We ran r2SCAN+U and HSE06 on Ca2TiWO6 (P21/c) and found that its highest polar longitudinal frequency is 689 cm-1.

We ran r2SCAN and r2SCAN+rVV10 on α-bismuth(III) selenide and found that its highest polar longitudinal frequency is 180 cm-1.

When FeCrF6 (No. 148) is calculated with r2SCAN+U and HSE06, the highest polar longitudinal frequency is 692 cm-1.

When Ca6SnO8 (Fm-3m) is calculated with r2SCAN meta-GGA, the highest polar longitudinal frequency is 583 cm-1.

We ran r2SCAN and r2SCAN+rVV10 on PbFCl-type barium hydride bromide and found that its highest polar longitudinal frequency is 970 cm-1.

We ran r2SCAN and HSE06 on Gd3InO6 (No. 36) and found that its highest polar longitudinal frequency is 646 cm-1.

We ran r2SCAN and r2SCAN+rVV10 on CHF2KO4S2 (No. 14) and found that its highest polar longitudinal frequency is 3189 cm-1.

When MgCdS2 (No. 115) is calculated with r2SCAN meta-GGA, the highest polar longitudinal frequency is 404 cm-1.

When CH5B9Br5Cs (No. 129) is calculated with r2SCAN and r2SCAN+rVV10, the highest polar longitudinal frequency is 3254 cm-1.

When ZnMnGa4Se8 (No. 5) is calculated with r2SCAN+rVV10 and PBEsol+U, the highest polar longitudinal frequency is 272 cm-1.

We ran r2SCAN and r2SCAN+rVV10 on Sb2SeS2 (R-3m) and found that its highest polar longitudinal frequency is 258 cm-1.

We ran r2SCAN and r2SCAN+rVV10 on MgCdTe2 (No. 115) and found that its highest polar longitudinal frequency is 284 cm-1.

We ran r2SCAN and r2SCAN+rVV10 on W2MoSe6 (No. 187) and found that its highest polar longitudinal frequency is 355 cm-1.

When Ti2Ni2GaBi (I-42d) is calculated with r2SCAN meta-GGA, the highest polar longitudinal frequency is 307 cm-1.

We ran r2SCAN and r2SCAN+rVV10 on Sr3CaSe4 (No. 65) and found that its highest polar longitudinal frequency is 230 cm-1.

We ran r2SCAN meta-GGA on ZnSnAsP (Cc) and found that its highest polar longitudinal frequency is 344 cm-1.

When HfS2 (hafnium disulphide) (No. 227) is calculated with r2SCAN meta-GGA, the highest polar longitudinal frequency is 318 cm-1.

When ScIn2CrS6 (No. 146) is calculated with r2SCAN and PBEsol+U, the highest polar longitudinal frequency is 361 cm-1.

We ran r2SCAN meta-GGA on Li3AlH6 (R-3) and found that its highest polar longitudinal frequency is 1574 cm-1.

When InP3O9 (Cc) is calculated with r2SCAN meta-GGA, the highest polar longitudinal frequency is 1330 cm-1.

We ran r2SCAN and r2SCAN+rVV10 on Ba2Ca2Bi2Se (No. 139) and found that its highest polar longitudinal frequency is 342 cm-1.

We ran r2SCAN meta-GGA on Na2TeO3 (disodium tellurite) (No. 14) and found that its highest polar longitudinal frequency is 745 cm-1.

We ran r2SCAN+U and HSE06 on BiCrSnO6 (P42nm) and found that its highest polar longitudinal frequency is 712 cm-1.

We ran r2SCAN meta-GGA on La(SeO3)F (P-1) and found that its highest polar longitudinal frequency is 878 cm-1.